Computed values

## WAl4 in Cm
revPBE+D3 results
lattice constant a: 5.192 Å
lattice constant b: 17.507 Å
lattice constant c: 5.141 Å
cell angle β: 99.66 degrees

## zinc-blende GaAs in F-43m
r2SCAN-L results
formation energy: -0.4 eV per atom
measured: formation enthalpy = -71 kJ/mol